CoRhZr₆ [I4/mmm]; r2SCAN meta-GGA; average Bader charge of Zr 0.52 e; average Bader charge of Co -1.17 e; average Bader charge of Rh -1.96 e
AlBa₂CaGe₂ [Ibam]; r2SCAN meta-GGA; main component Vzz of the EFG tensor at Ba -8.42 ×10²¹ V/m²; EFG asymmetry parameter η at the Ba site 0.76; Ba quadrupolar coupling constant CQ (absolute value) 48.1 MHz; highest NQR transition frequency for Ba 26.3 MHz; main component Vzz of the EFG tensor at Ca 3.07 ×10²¹ V/m²; EFG asymmetry parameter η at the Ca site 0.01